Simulation summary

With TASK, we obtain for a missing O atom near the SiO2-on-Si3N4 interface (interface 1, depth 5.1 Å into a-SiO2, 2 silicon neighbors) (remark: one site in one model; includes a wider rearrangement of the stack; not converged with the cell's size; the same calculation in HSE06 missed its lab check) a (+2/0) charge transition level above the a-Si3N4 VBM of 0.71 eV.